Computed values

According to r²SCAN, Ag2SiO3 (011) (P212121) has an E_vac − E_VBM of 5.5 eV.